DFT results

formula; symmetry; case; theory; Bader charge of the Gd atom (defect charge 0) [e]
tetragonal ordered In0.5Al0.5P; P-4m2; gadolinium on the indium site (GdIn); r2SCAN meta-GGA; 1.73